Calculations on a free-standing (001) film of 4 cation layers cut from polar orthorhombic (Pca21) ZrO2 (polar axis c, bare, faces named by its polarization as cut) with r²SCAN+rVV10 (remark: not checked against measurements) yield an energy of the parent bulk crystal relative to the bulk monoclinic (P21/c) phase of 34.8 meV per cation.
With one-shot HSE06 on r²SCAN+rVV10 orbitals and geometries, we obtain for a substrate-free HfO2 film 8 cation layers thick, cut parallel to the (110) plane of the cubic Fm-3m crystal (2 H2O(ads) per side per cell, cell area 36 Å²) (remark: not checked against measurements) an energy of the parent bulk crystal relative to the bulk monoclinic (P21/c) phase of 238.1 meV per cation.